| crystal | case | theory | remark | Cu 2p3/2 core-level binding energy relative to EF (calibrated against one experimental peak) [eV] | Cu 2p3/2 relative binding energy (substrate line set to zero) [eV] |
|---|---|---|---|---|---|
| adsorbate-free Cu(111) | surface Cu atom (bonded to 9 Cu, and to As of the adsorbate; 0.1 Å above the adsorbate-free surface's top heavy atom) beside intact adsorbed As(NMe2)3, adsorbed at a surface density of 1.14 × 10¹⁴ per cm² | PBEsol ΔSCF on r2SCAN+rVV10 geometries | its lab check passed, but had no case like this | 933.06 | 0.25 |